Relaxed structures from a DFT study of randomly placed Co atoms on Ti sites in TiSi2 (Fddd); 11.9 per 100 lattice sites, or 36% of the Ti sites

They can include metastable forms, forms that only their symmetry keeps from distorting, and reference structures, such as a clean host or a free molecule. Many lattices were held, and may come from another functional. Learned potentials proposed many of the starting structures, and made any amorphous part.

A periodic cell (25 Co, 140 Si and 45 Ti atoms), relaxed in PBEsol with the lattice free:
210
Lattice="-4.5099 -11.9324 4.197 4.5898 4.0266 12.8238 -11.5074 8.0741 4.2814" pbc="T T T"
Si -1.048 -3.242 2.103
Ti -3.391 -1.951 2.224
Si -1.026 -0.629 2.215
Si -3.42 0.765 2.177
Co -4.597 -7.937 4.048
Si -4.488 -10.669 4.168
Si -2.325 -6.609 4.237
Si -4.477 -5.293 4.151
Co -6.713 -4.121 4.166
Ti -2.31 -3.891 4.206
Co 0.27 -0.054 4.228
Si -2.32 1.645 4.208
Si -4.64 2.779 4.211
Ti -6.83 4.079 4.227
Si -2.27 -1.19 4.305
Ti -4.579 0.153 4.317
Si -6.851 1.455 4.322
Si -9.028 2.774 4.313
Si -9.113 5.416 4.3
Si -4.658 -2.633 4.366
Si -6.84 -1.156 4.353
Si -8.02 -8.57 6.117
Ti -7.935 -5.881 6.151
Si -10.281 -4.58 6.228
Si -7.876 -3.221 6.216
Ti -5.635 -9.842 6.273
Si -3.495 -8.456 6.343
Si -5.617 -7.182 6.263
Co -3.372 -5.929 6.337
Si -5.655 -4.68 6.269
Si -1.166 -4.619 6.319
Si -0.931 0.892 6.274
Ti -12.63 2.137 6.3
Si -3.414 -3.249 6.386
Ti -10.322 -1.888 6.387
Ti -1.093 -1.902 6.379
Co -5.73 -1.738 6.416
Si -12.656 -0.625 6.366
Si -7.983 -0.506 6.434
Si -3.386 -0.539 6.404
Si -10.345 0.861 6.38
Ti -3.277 2.223 6.43
Si -10.241 3.474 6.416
Si -7.812 5.061 6.377
Si -5.682 0.943 6.469
Co 1.483 1.78 6.477
Co -8.018 2.157 6.508
Si -5.455 3.66 6.514
Ti -10.155 6.231 6.457
Si -1.213 3.821 6.682
Co -7.047 -7.828 8.034
Si -9.114 -6.592 8.182
Co -13.642 -4.026 8.254
Si -6.812 -5.258 8.397
Si -11.387 -5.141 8.414
Ti -0.009 -4.002 8.444
Ti -9.141 -3.834 8.383
Si -6.822 -2.581 8.43
Si -4.719 6.528 8.37
Si -2.367 -5.324 8.457
Ti -4.603 -3.974 8.464
Si -2.3 -2.618 8.47
Si -4.605 -1.173 8.477
Si 0.057 -1.209 8.534
Si -13.82 -1.105 8.489
Si -9.192 -1.131 8.494
Ti -2.2 0.143 8.488
Ti -11.524 0.187 8.503
Si 0.127 1.353 8.54
Si -9.149 1.459 8.496
Si -11.491 2.863 8.481
Si -6.852 2.903 8.521
Ti -9.083 4.229 8.499
Si -2.332 5.343 8.526
Si -11.434 5.505 8.523
Si -4.413 -9.456 8.565
Ti -2.347 -7.98 8.608
Si -11.571 -2.574 8.618
Ti -6.875 0.19 8.561
Si -4.541 1.472 8.565
Si 2.305 2.57 8.614
Si -9.005 6.896 8.628
Si -2.18 2.807 8.654
Si -6.858 5.529 8.659
Si -4.772 -6.783 8.837
Co 0.083 3.975 8.89
Co -4.714 4.073 8.856
Si -7.82 -7.163 10.194
Co -10.021 -5.969 10.153
Si -8.048 -4.648 10.515
Co 0.945 -2.072 10.511
Co -12.83 -1.563 10.545
Ti -1.159 -6.052 10.629
Si -3.495 -4.725 10.593
Si -12.659 -4.116 10.593
Si -1.164 -3.286 10.555
Si -5.769 -3.228 10.611
Si -14.831 -3.045 10.612
Ti -8.122 -1.993 10.583
Ti -3.428 -1.944 10.604
Si -10.394 -0.653 10.619
Si -5.748 -0.639 10.639
Ti -10.378 2.107 10.635
Si -10.317 4.829 10.642
Si -5.791 7.302 10.646
Co -5.966 -5.697 10.691
Si -10.372 -3.527 10.676
Si -1.094 -0.656 10.696
Si -12.708 0.836 10.675
Si -8.132 0.783 10.727
Si -3.426 0.763 10.681
Ti -1.133 2.04 10.745
Ti -5.789 2.054 10.716
Si -8.059 3.36 10.688
Si -3.467 3.355 10.721
Si -1.161 4.768 10.713
Co -8.127 6.073 10.732
Ti -3.477 6.072 10.681
Si -10.314 7.432 10.7
Si 1.113 0.559 10.828
Si 1.163 3.204 10.767
Si -5.756 4.768 10.793
Si -7.988 8.638 10.791
Si -3.385 -7.77 10.922
Si 0.022 -2.681 12.62
Si -4.619 -5.301 12.712
Si 0.054 -5.31 12.745
Ti -6.953 -3.959 12.743
Ti -2.278 -3.996 12.711
Si -4.593 -2.704 12.715
Si -11.529 -1.292 12.722
Si -6.946 -1.267 12.698
Si -2.296 -1.241 12.744
Co -9.341 -0.058 12.667
Si -2.275 -6.697 12.817
Si -9.276 -2.648 12.758
Si -13.656 -2.521 12.775
Ti -4.622 0.053 12.805
Si -11.504 1.347 12.773
Si -6.915 1.396 12.838
Si -9.227 2.872 12.785
Si -9.218 5.412 12.839
Si -2.238 6.71 12.838
Ti -4.586 8.023 12.822
Co -0.188 0.199 12.932
Si 2.244 1.293 12.895
Si -2.329 1.362 12.863
Si -4.621 2.779 12.86
Si -0.013 2.75 12.905
Ti 2.311 4.021 12.892
Ti -6.956 4.077 12.906
Ti -2.302 4.051 12.878
Si -0.034 5.337 12.896
Si -4.616 5.368 12.889
Si -6.879 6.679 12.899
Si -6.875 9.259 12.912
Co -11.457 -3.748 12.958
Ti -9.148 8.005 12.977
Si 1.192 -3.268 14.834
Ti -1.061 -1.968 14.795
Ti -5.714 -1.846 14.807
Si 1.173 -0.636 14.769
Si -8.047 -0.505 14.835
Si -1.074 -7.295 14.904
Ti -3.386 -5.919 14.912
Si -5.657 -4.605 14.879
Si -1.058 -4.633 14.856
Si -8.016 -3.173 14.854
Si -3.4 -3.224 14.85
Ti -10.285 -1.903 14.938
Si -12.537 -0.708 14.911
Si -3.343 -0.605 14.9
Si -10.248 0.79 14.859
Si -10.365 3.399 14.922
Si -3.397 7.35 14.94
Si -5.775 0.788 14.963
Si -1.137 0.785 15.007
Ti -3.429 2.083 15.011
Ti -8.028 2.151 14.962
Si -1.123 3.304 15.029
Si -5.738 3.438 14.984
Si -3.38 4.767 14.995
Co -5.473 6.131 14.956
Co -1.183 6.11 14.952
Si -8.244 4.749 15.058
Si -5.689 8.703 15.072
Ti -8.045 9.991 15.072
Si -7.76 7.371 15.161
Si -9.168 6.324 16.821
Co -4.473 -3.86 16.881
Si -2.165 -2.585 16.93
Si -6.841 -2.543 16.917
Si -4.551 -1.28 16.93
Si -2.182 -5.26 16.962
Si -9.118 -1.194 17.043
Ti -11.434 0.065 17.046
Si -6.674 5.726 17.015
Co -6.868 0.094 17.06
Si -9.152 1.366 17.053
Si -4.648 1.473 17.077
Si -6.914 2.927 17.085
Co -9.242 3.894 17.118
Ti -4.562 4.153 17.101
Si -6.867 10.769 17.165
Co -6.61 8.295 17.321
Si -5.629 -3.242 18.968
Ti -7.914 -1.969 19.105
Si -10.243 -0.654 19.179
Si -7.968 0.811 19.159
Ti -10.282 2.065 19.168

A periodic cell (25 Co, 140 Si and 45 Ti atoms), relaxed in PBEsol with the lattice free:
210
Lattice="-11.5407 -4.1233 0.0499 2.1529 -12.0209 8.4954 -2.2654 7.9665 12.7061" pbc="T T T"
Ti -10.354 -6.174 2.105
Si -5.6 -3.616 2.111
Si -10.345 -3.432 2.139
Si -1.15 -3.339 2.108
Si -5.76 -0.856 2.141
Si -1.108 -0.754 2.109
Si -8.001 -4.849 2.233
Ti -7.988 -2.204 2.159
Ti -3.428 -2.082 2.157
Si -3.212 -4.721 2.439
Si -0.173 -5.265 4.073
Ti -9.287 -8.199 4.167
Si -7.012 -6.9 4.223
Si 0.014 -2.669 4.225
Si -2.249 1.291 4.239
Si -9.184 -5.467 4.291
Ti -11.456 -4.138 4.316
Si -9.132 -2.883 4.295
Si -4.522 -2.883 4.293
Si -11.502 -1.404 4.287
Si -6.865 -1.425 4.289
Si -2.251 -1.278 4.264
Ti -4.598 -0.062 4.277
Si -2.428 -6.272 4.387
Ti -6.783 -4.207 4.396
Co -2.139 -3.746 4.353
Si -4.776 -5.761 4.548
Co -8.205 -6.426 6.177
Si -3.709 -8.764 6.337
Si -5.892 -7.491 6.327
Ti 0.959 -5.99 6.306
Si -1.24 -4.613 6.307
Si -8.221 -11.503 6.387
Ti -1.406 -10.004 6.4
Si -8.237 -8.856 6.364
Si 0.966 -8.69 6.394
Si -10.406 -7.436 6.351
Si -1.411 -7.276 6.427
Si -3.331 -3.197 6.437
Ti -10.297 -2.122 6.406
Ti -5.649 -2.081 6.44
Ti -1.064 -1.922 6.426
Si -7.998 -0.826 6.408
Si -3.354 -0.702 6.431
Si -5.696 0.603 6.409
Si -1.085 0.753 6.357
Ti -3.388 2.032 6.364
Si -1.051 3.37 6.408
Co -5.948 -10.102 6.454
Si -10.239 -4.843 6.458
Si -8.022 -3.427 6.492
Si -10.358 0.588 6.459
Co -3.746 -6.309 6.608
Si -5.464 -4.68 6.787
Si -7.215 -5.524 8.202
Si -2.561 -5.24 8.351
Co -2.089 -0.004 8.377
Si -4.565 1.266 8.439
Ti -4.569 3.957 8.415
Si -9.344 -14.875 8.469
Si -7.043 -13.478 8.524
Si -2.42 -13.388 8.517
Ti -9.334 -12.115 8.521
Ti -0.163 -12.011 8.489
Si -6.998 -10.851 8.467
Si -9.373 -9.384 8.502
Si -4.835 -9.357 8.472
Si -0.163 -9.317 8.498
Ti -7.117 -8.08 8.483
Ti -2.564 -8.035 8.509
Si -4.914 -6.834 8.547
Si -9.321 -6.748 8.546
Si -0.156 -6.676 8.489
Co -9.269 -4.175 8.543
Ti -0.098 -3.935 8.476
Si -11.456 -2.769 8.491
Si -6.711 -2.806 8.547
Si -9.119 -1.406 8.493
Co -11.227 -0.201 8.486
Si -9.027 1.174 8.543
Si -6.891 2.555 8.519
Si -2.228 2.758 8.469
Co -4.767 -12.277 8.635
Si -2.485 -10.747 8.551
Si -11.411 -5.398 8.584
Co -4.351 -3.557 8.59
Si -2.29 -2.479 8.586
Si -4.493 -1.27 8.621
Ti -6.823 -0.134 8.564
Si -12.556 0.459 10.422
Co -5.563 1.822 10.39
Si -3.585 -4.574 10.507
Si -1.294 -0.736 10.546
Ti -1.149 1.905 10.535
Si -3.495 3.141 10.503
Si -5.725 4.692 10.548
Si -5.864 -11.449 10.612
Si -1.303 -11.377 10.65
Ti -8.2 -10.146 10.629
Ti 1.037 -10.023 10.584
Si -5.947 -8.861 10.612
Si -1.326 -8.686 10.612
Si -3.68 -7.293 10.626
Si 1.024 -7.268 10.598
Ti -1.34 -5.953 10.576
Si -8.078 -4.877 10.6
Si -5.911 -3.787 10.599
Si -10.368 -3.534 10.569
Si -1.273 -3.322 10.628
Ti -8.047 -2.209 10.613
Si -10.367 -0.916 10.566
Si -3.457 0.56 10.556
Ti -10.279 1.871 10.624
Si -8.167 -12.863 10.651
Ti -3.655 -10.062 10.651
Si -10.498 -8.796 10.716
Si -8.281 -7.462 10.702
Co -6.059 -6.285 10.664
Co -10.759 -6.242 10.681
Si -5.735 -0.84 10.699
Co -3.472 -1.936 10.802
Si -8.015 0.57 10.819
Si -7.927 3.162 10.796
Si -9.399 -5.602 12.61
Si -4.865 -5.305 12.609
Co -9.449 -0.351 12.582
Si -11.577 1.061 12.621
Ti -2.307 3.944 12.558
Co -6.706 4.163 12.569
Si -2.296 6.648 12.597
Si -2.442 -9.378 12.737
Ti -4.774 -8.06 12.742
Ti -0.109 -8.029 12.731
Si -7.039 -6.837 12.744
Si -2.446 -6.721 12.699
Ti -11.622 -4.195 12.707
Ti -2.459 -4.049 12.714
Si -9.253 -2.91 12.717
Si -4.738 -2.687 12.685
Si -0.132 -2.733 12.698
Si -11.546 -1.532 12.69
Si -7.058 -1.262 12.727
Si -2.384 1.236 12.674
Si -4.658 2.728 12.65
Ti -11.414 3.738 12.746
Si -4.543 5.259 12.683
Ti -7.058 -12.129 12.81
Si -9.366 -10.809 12.837
Si -4.796 -10.824 12.824
Si -7.009 -9.43 12.77
Co -9.19 -8.205 12.796
Si -0.093 -5.366 12.779
Si -2.413 -1.29 12.754
Ti -4.762 0.081 12.805
Si -9.054 5.128 12.761
Co -6.873 -3.808 12.853
Si -6.812 1.711 12.919
Si -9.198 2.096 12.915
Co -3.293 2.115 14.568
Si -10.337 0.464 14.735
Si -3.608 -8.766 14.837
Si -10.469 -7.499 14.827
Si -1.26 -7.325 14.818
Ti -3.63 -6.046 14.81
Si -1.325 -4.715 14.84
Si -8.106 -3.36 14.845
Ti -10.415 -2.216 14.849
Si -12.717 -0.883 14.751
Si -8.201 -0.729 14.838
Si -1.26 0.616 14.819
Co -10.52 -10.142 14.911
Co -6.1 -10.108 14.853
Si -8.23 -8.806 14.874
Si -5.924 -7.323 14.884
Ti -8.203 -6.119 14.861
Si -10.497 -4.928 14.87
Si -5.872 -4.707 14.856
Si -3.681 -3.323 14.873
Ti -1.275 -2.083 14.865
Ti -5.911 -1.926 14.86
Si -3.584 -0.745 14.867
Co -8.201 1.849 15.039
Si -6.027 0.749 15.137
Ti -0.134 -4.059 16.947
Si -9.372 -9.563 16.956
Ti -7.037 -8.168 17.041
Si -9.39 -6.875 17.041
Si -4.748 -6.888 16.963
Si -0.184 -6.628 17.015
Si -7.029 -5.388 16.984
Si -2.393 -5.398 16.953
Ti -9.297 -4.145 16.98
Co -4.79 -3.957 17.019
Si -11.629 -2.9 16.967
Si -7.061 -2.785 17.026
Si -2.468 -2.732 16.989
Si -9.267 -1.498 17.019
Si -4.8 -1.284 16.972
Co -7.181 -0.356 16.998
Ti -2.48 0.006 16.999
Si -11.611 -5.508 17.058
Si -10.441 -8.822 19.067
Ti -5.883 -6.096 19.099
Co -1.592 -5.941 19.116
Si -3.686 -4.734 19.06
Si -1.335 -3.464 19.055
Si -8.151 -7.409 19.156
Co -10.413 -6.152 19.194
Si -8.091 -4.734 19.16
Si -5.928 -3.453 19.17

A periodic cell (25 Co, 140 Si and 45 Ti atoms), relaxed in PBEsol with the lattice free:
210
Lattice="-11.4727 -0.0222 -4.1848 -2.3739 -12.0187 8.5292 -2.337 7.9525 12.7177" pbc="T T T"
Si -8.11 -0.73 -2.097
Si -10.249 0.673 -2.102
Co -10.34 -2.047 -1.922
Si -6.956 -2.716 0.006
Si -4.637 -1.251 -0.018
Co -7.232 -0.333 -0.014
Ti -2.219 0.004 -0.009
Si -11.463 -5.377 0.113
Ti -9.191 -4.09 0.084
Si -11.478 -2.793 0.055
Si -9.298 -1.379 0.05
Ti -11.506 -0.003 0.081
Si -9.22 1.269 0.128
Co -10.29 -6.21 2.048
Si -5.818 -0.699 2.047
Si -5.739 -3.331 2.1
Ti -3.508 -1.944 2.127
Si -1.119 -0.719 2.132
Si -7.936 0.596 2.082
Si -3.539 0.761 2.063
Si -12.57 -7.359 2.175
Si -8.075 -4.824 2.164
Si -10.412 -3.318 2.225
Ti -8.099 -2.108 2.17
Ti -12.653 -2.037 2.2
Si -10.378 -0.809 2.199
Si -12.68 0.657 2.19
Co -10.551 2.053 2.203
Si -12.582 -4.732 2.268
Co -5.8 1.991 2.341
Si -13.682 -10.79 4.239
Si -9.336 -5.328 4.205
Ti -6.97 -4.05 4.243
Si -4.634 -2.75 4.242
Ti -4.629 -0.039 4.214
Si -6.906 1.278 4.229
Si -9.296 2.724 4.196
Si -11.442 -6.681 4.282
Si -4.599 -5.367 4.289
Ti -2.285 -4.063 4.266
Si -9.265 -2.725 4.337
Si -6.92 -1.319 4.257
Si -2.32 -1.317 4.254
Si -11.513 -1.245 4.333
Ti -9.2 0.02 4.277
Si -11.523 1.325 4.273
Si -2.368 1.318 4.257
Si -4.588 2.68 4.275
Ti -6.939 3.969 4.274
Ti -11.596 4.069 4.316
Si -11.441 -9.279 4.383
Ti -9.167 -8.05 4.412
Co -11.527 -4.061 4.367
Si -6.894 -6.772 4.457
Co -5.211 -10.235 6.204
Co -8.237 -5.865 6.171
Si -3.255 -8.915 6.343
Si -5.844 -4.823 6.347
Si -5.796 0.672 6.343
Ti -8.085 1.987 6.331
Ti -3.453 -6.111 6.416
Si -8.14 -3.368 6.408
Si -3.481 -3.366 6.386
Si -12.608 -3.308 6.437
Ti -5.83 -2.101 6.398
Si -12.677 -0.719 6.437
Si -8.044 -0.742 6.433
Si -3.509 -0.737 6.367
Si -10.392 0.732 6.411
Co -3.483 1.951 6.368
Si -10.375 3.325 6.445
Si -5.792 3.291 6.376
Si -1.202 3.327 6.356
Si -12.645 -8.765 6.474
Si -5.594 -7.758 6.513
Si -10.34 -7.194 6.481
Ti -12.625 -6.01 6.494
Si -10.398 -4.644 6.467
Ti -10.358 -1.974 6.511
Ti -12.704 2.034 6.452
Si -8.218 4.586 6.488
Si -12.773 4.784 6.453
Ti -10.307 -9.949 6.592
Si -8.185 -11.393 6.686
Si -8.077 -8.273 6.658
Si -6.663 -10.465 8.237
Co -6.808 0.059 8.34
Si -4.543 -9.36 8.416
Si -7.055 -5.505 8.351
Co -9.104 -4.196 8.395
Si -6.9 2.597 8.428
Si -6.872 5.329 8.395
Co -6.721 -8.009 8.527
Ti -2.271 -8.007 8.507
Si -4.629 -6.735 8.541
Si -2.314 -5.318 8.534
Ti -4.71 -4.053 8.494
Si -2.36 -2.694 8.505
Si -13.776 -1.369 8.536
Si -4.706 -1.269 8.474
Ti -2.364 0.012 8.496
Si -4.591 1.334 8.457
Si -9.239 1.359 8.451
Si -2.406 2.736 8.46
Ti -4.682 4.005 8.472
Si -2.451 5.39 8.521
Si -13.828 6.598 8.453
Si -9.241 6.642 8.51
Si -13.837 -9.343 8.61
Ti -11.462 -8.024 8.605
Si -13.828 -6.736 8.586
Ti -13.851 -4.022 8.57
Si -7.031 -2.812 8.556
Si -9.075 -1.308 8.639
Ti -11.426 -0.081 8.59
Si -13.809 1.232 8.553
Si -11.531 2.727 8.577
Ti -13.851 3.967 8.561
Co -9.507 4.041 8.631
Si -11.635 5.388 8.596
Si -8.965 -9.455 8.695
Si -11.502 -5.265 8.673
Si -11.574 -2.693 8.737
Si -9.379 -6.56 8.769
Si -8.041 0.584 10.438
Si -8.198 -4.842 10.525
Ti -3.487 -10.056 10.605
Si -5.809 -8.76 10.573
Si -8.025 -7.516 10.578
Si -3.497 -7.354 10.641
Ti -5.895 -6.042 10.597
Si -3.519 -4.694 10.628
Si -10.314 -3.494 10.599
Si -5.863 -3.324 10.619
Co -8.204 -2.36 10.605
Ti -3.55 -2.007 10.597
Si -5.817 -0.665 10.65
Si -3.563 0.69 10.635
Ti -5.891 1.926 10.626
Si -8.12 3.281 10.593
Si -3.588 3.286 10.639
Si -5.921 4.599 10.634
Ti -8.12 5.973 10.625
Si -5.751 7.219 10.646
Si -10.333 -8.758 10.675
Si -12.733 -7.358 10.701
Si -12.755 -4.659 10.745
Co -13.124 -2.086 10.66
Si -12.678 0.555 10.652
Ti -10.327 1.892 10.665
Si -12.699 3.181 10.686
Si -10.426 4.625 10.662
Co -10.631 -5.942 10.84
Si -10.08 -0.757 10.809
Co -3.782 5.791 10.753
Si -7.19 -1.4 12.62
Si -4.71 -5.3 12.72
Ti -7.048 -4.037 12.697
Ti -13.855 -0.169 12.731
Co -4.459 -0.037 12.695
Si -7.062 1.147 12.725
Si -4.695 2.616 12.723
Ti -4.713 -8.009 12.753
Si -11.581 -6.713 12.841
Si -7.067 -6.749 12.77
Si -9.294 -5.378 12.776
Si -13.962 -5.245 12.805
Si -9.302 -2.775 12.766
Si -4.772 -2.593 12.765
Si -11.568 -1.394 12.754
Si -11.535 1.148 12.797
Si -9.223 2.561 12.793
Co -6.877 3.966 12.772
Si -4.677 5.235 12.772
Ti -11.58 -3.988 12.864
Si -13.901 -2.707 12.918
Co -9.355 -0.012 13.017
Si -5.885 -4.761 14.82
Si -3.636 -3.313 14.835
Co -5.977 -1.962 14.756
Si -3.623 -0.726 14.768
Si -5.816 0.564 14.77
Ti -3.532 1.922 14.848
Si -5.849 3.203 14.834
Si -5.882 -7.297 14.889
Ti -12.825 -5.971 14.938
Ti -3.589 -6.013 14.868
Co -7.986 -5.939 14.851
Si -10.4 -4.821 14.942
Si -8.129 -3.363 14.864
Si -12.649 -0.746 14.93
Ti -8.107 1.854 14.926
Si -3.546 4.622 14.863
Si -14.881 -4.389 14.98
Ti -10.409 -2.106 15.007
Si -8.184 -0.818 14.967
Si -10.362 0.572 14.996
Si -12.704 -3.312 15.097
Co -14.796 -1.917 15.116
Co -4.734 -4.062 16.693
Si -6.796 -2.86 16.851
Si -4.619 -1.565 16.88
Si -6.999 -5.438 17.044
Ti -6.889 -0.146 17.006
Si -4.645 1.152 16.969
Ti -9.21 -4.057 17.073
Co -13.735 -4.052 17.153
Si -11.496 -2.745 17.208
Si -9.181 -1.42 17.321
Si -5.681 -3.797 18.957

A periodic cell (25 Co, 140 Si and 45 Ti atoms), relaxed in PBEsol with the lattice free:
210
Lattice="-11.4983 -0.0382 -4.1943 -2.3882 -12.0292 8.5273 -2.3234 7.9614 12.7252" pbc="T T T"
Si -8.107 -0.721 -2.089
Si -10.28 0.627 -2.134
Co -10.34 -2.048 -1.901
Si -6.983 -2.694 0.009
Si -4.647 -1.236 -0.024
Co -7.282 -0.264 0.03
Ti -2.24 0.017 -0.026
Si -11.49 -5.389 0.113
Ti -9.215 -4.088 0.084
Si -11.509 -2.806 0.053
Si -9.32 -1.378 0.061
Ti -11.539 -0.024 0.063
Si -9.266 1.251 0.09
Co -10.313 -6.221 2.049
Si -5.843 -0.694 2.049
Si -5.756 -3.333 2.097
Si -1.22 -3.319 2.146
Ti -3.522 -1.946 2.122
Si -1.115 -0.728 2.107
Si -8.011 0.602 2.114
Si -3.557 0.764 2.06
Si -12.609 -7.382 2.165
Si -8.102 -4.831 2.17
Si -10.44 -3.331 2.231
Ti -12.683 -2.052 2.199
Ti -8.123 -2.114 2.178
Si -10.41 -0.812 2.2
Si -12.711 0.635 2.181
Co -10.489 2.002 2.183
Si -12.68 3.287 2.165
Si -12.618 -4.748 2.266
Co -5.822 1.99 2.352
Si -13.733 -10.803 4.229
Si -9.345 -5.357 4.224
Ti -6.984 -4.063 4.246
Si -4.645 -2.756 4.242
Si -2.326 -1.318 4.25
Ti -4.641 -0.045 4.216
Si -6.917 1.263 4.237
Si -9.3 2.708 4.207
Si -11.472 -6.697 4.265
Si -4.609 -5.374 4.286
Ti -2.292 -4.066 4.267
Si -9.281 -2.751 4.343
Si -11.536 -1.267 4.335
Si -6.935 -1.331 4.261
Ti -9.221 -0.001 4.288
Si -11.537 1.309 4.265
Si -2.374 1.313 4.253
Si -4.586 2.67 4.278
Ti -6.94 3.952 4.291
Ti -11.601 4.055 4.313
Si -11.465 -9.319 4.363
Ti -9.185 -8.068 4.392
Si -6.92 -6.786 4.445
Co -11.553 -4.087 4.365
Co -5.244 -10.232 6.186
Co -8.252 -5.909 6.212
Si -3.281 -8.916 6.336
Si -5.842 -4.824 6.349
Ti -8.091 1.974 6.343
Ti -3.462 -6.115 6.417
Si -8.146 -3.379 6.421
Si -3.486 -3.367 6.388
Si -12.633 -3.329 6.434
Ti -5.834 -2.102 6.405
Si -8.057 -0.753 6.447
Si -12.694 -0.731 6.441
Si -3.514 -0.737 6.377
Si -5.812 0.648 6.362
Si -10.41 0.718 6.413
Co -3.483 1.936 6.38
Si -5.779 3.257 6.387
Si -12.772 4.763 6.45
Si -12.676 -8.797 6.458
Si -5.636 -7.733 6.499
Si -10.377 -7.238 6.454
Ti -12.652 -6.036 6.486
Si -10.423 -4.663 6.471
Ti -10.375 -1.99 6.51
Ti -12.712 2.027 6.451
Si -10.381 3.322 6.452
Si -8.221 4.576 6.507
Si -8.197 -11.41 6.639
Ti -10.341 -9.99 6.57
Si -8.123 -8.403 6.654
Si -6.705 -10.456 8.216
Si -4.569 -9.365 8.403
Si -7.039 -5.468 8.37
Co -9.118 -4.223 8.392
Co -6.814 0.029 8.375
Si -6.908 2.595 8.441
Si -6.872 5.336 8.397
Co -6.791 -7.978 8.515
Ti -2.29 -8.018 8.503
Si -4.654 -6.743 8.536
Si -2.328 -5.33 8.54
Ti -4.718 -4.051 8.501
Si -2.364 -2.699 8.514
Si -13.791 -1.379 8.546
Si -4.711 -1.268 8.495
Ti -2.358 0.013 8.505
Si -4.587 1.331 8.469
Si -9.282 1.389 8.452
Si -2.394 2.737 8.465
Ti -4.68 3.999 8.475
Si -2.439 5.394 8.536
Si -9.226 6.658 8.515
Si -13.871 -9.374 8.595
Ti -11.488 -8.054 8.592
Si -13.857 -6.767 8.578
Ti -13.875 -4.049 8.566
Si -7.031 -2.764 8.566
Si -9.108 -1.322 8.647
Ti -11.44 -0.089 8.593
Si -13.811 1.228 8.56
Si -11.55 2.748 8.582
Ti -13.868 3.972 8.557
Si -11.671 5.444 8.606
Si -9.078 -9.595 8.716
Si -9.319 -6.623 8.651
Si -11.509 -5.315 8.672
Si -11.604 -2.716 8.72
Co -9.511 4.025 8.651
Si -8.047 0.64 10.433
Si -8.225 -4.887 10.529
Ti -3.512 -10.064 10.598
Si -5.839 -8.762 10.56
Si -8.058 -7.519 10.591
Si -3.51 -7.364 10.641
Ti -5.907 -6.052 10.607
Si -3.526 -4.696 10.636
Si -10.373 -3.56 10.577
Si -5.883 -3.335 10.624
Co -8.303 -2.476 10.565
Ti -3.547 -2.006 10.615
Si -3.543 0.699 10.65
Ti -5.879 1.94 10.635
Si -8.128 3.287 10.61
Si -3.579 3.293 10.641
Si -5.929 4.601 10.631
Ti -8.126 5.977 10.64
Si -5.759 7.231 10.632
Si -10.361 -8.736 10.684
Si -12.751 -7.383 10.692
Si -12.787 -4.707 10.742
Co -13.135 -2.111 10.674
Si -5.779 -0.632 10.717
Si -12.682 0.55 10.66
Ti -10.342 1.901 10.673
Si -12.713 3.187 10.693
Si -10.445 4.647 10.668
Co -3.826 5.777 10.708
Co -10.605 -6.021 10.814
Si -10.07 -0.774 10.815
Si -7.277 -1.424 12.517
Si -2.427 6.609 12.518
Si -4.71 -5.311 12.726
Ti -7.057 -4.059 12.689
Si -9.331 -2.865 12.738
Si -11.58 -1.408 12.714
Ti -13.873 -0.178 12.735
Co -4.405 -0.007 12.73
Si -7.063 1.193 12.721
Si -4.673 2.618 12.735
Ti -4.721 -8.025 12.755
Si -7.076 -6.768 12.781
Si -11.597 -6.739 12.841
Si -9.307 -5.418 12.78
Si -14.003 -5.259 12.824
Si -4.782 -2.585 12.769
Si -11.548 1.151 12.8
Si -9.239 2.579 12.803
Co -6.886 3.935 12.776
Si -4.681 5.241 12.767
Ti -11.606 -4.021 12.853
Si -13.926 -2.727 12.912
Co -9.326 0.054 12.981
Co -5.983 -1.942 14.728
Si -5.889 -4.764 14.821
Si -8.128 -3.349 14.847
Si -3.632 -3.32 14.836
Si -3.605 -0.724 14.791
Si -5.812 0.561 14.756
Si -5.843 3.205 14.842
Si -5.887 -7.309 14.897
Ti -12.838 -5.987 14.948
Ti -3.587 -6.025 14.877
Co -7.988 -5.945 14.862
Si -10.409 -4.83 14.936
Si -12.653 -0.751 14.914
Si -8.173 -0.811 14.918
Ti -8.108 1.864 14.933
Ti -3.515 1.934 14.866
Ti -10.409 -2.108 14.969
Si -10.357 0.566 14.981
Si -14.881 -4.419 15.069
Si -12.705 -3.316 15.067
Co -14.824 -1.947 15.109
Co -4.742 -4.067 16.693
Si -6.802 -2.856 16.836
Si -4.623 -1.572 16.882
Si -7.01 -5.442 17.036
Ti -9.207 -4.056 17.043
Ti -6.894 -0.144 16.995
Si -4.646 1.156 16.969
Co -13.652 -3.979 17.155
Si -11.495 -2.751 17.178
Si -9.181 -1.421 17.276
Si -5.671 -3.799 18.946
